DFT results

- ZnS in I4/m: RS-DDH+SOC calculated minimum direct energy gap 3.789 eV [expt.: ZnS (zincblende, F-43m): band gap = 3.8 eV (direct)]